First-principles data

compound  space group  method  remark  B/G  longitudinal sound velocity vL [km s⁻¹]  shear sound velocity [km s⁻¹]  Debye sound velocity vD [km s⁻¹]  Debye temperature [K]  κL,min [W/(m·K)]
WPd4Ag  Pmmm  DFT (r2SCAN)  metallic, and in good metals electrons carry most of the heat  2.56  4.72  2.39  2.68  322  0.86
orthorhombic F2 Mo1 O1  No. 71  r2SCAN+U+rVV10  metallic, and in good metals electrons carry most of the heat  1.80  5.38  3.04  3.38  428  1.2